Calculated properties

With HSE06+D3, we obtain for Ca3MgTeSeBr4 (R3m, No. 160) an E_f of -2.0 eV atom⁻¹.
Calculations on Ti5CuBi3 (P63/mcm, No. 193) with Ziman's formula (on r²SCAN's electron-phonon coupling, with PBEsol's spin-orbit correction) yield a temperature coefficient of the phonon-limited resistivity at 300 K (r2SCAN, with any spin-orbit correction) of 0.361 % per K.